DFT results

crystal; functional; minimum bond length from adsorbed-species oxygen to surface iridium [Å]; minimum bond length from adsorbed-species carbon to surface iridium [Å]; internal O-C bond length of the adsorbate [Å]; intramolecular C–C bond length of the adsorbed species [Å]; longest C–F bond in the adsorbed species [Å]
CF3CO on Ir(211); rev-vdW-DF2; 2.10; 1.94; 1.28; 1.54; 1.35